Calculated properties

In4 Mg1 Sr5 [P4/mmm, tetragonal], (110) surface plane, 8.6-Å-thick slab by SCAN+rVV10 -> D(E) averaged from about 0.2 eV below to about 0.2 eV above EF 0.841 states/eV per atom